Calculated properties

compound; symmetry; functional; remark; energy of mixing from CeO2 and CeS2 in the Fm-3m structure [meV/atom]
Ce₂S₃O; Pn3̄m; DFT (PBEsol); doubtful: the cell and its end members may not have kept one structure; 304.6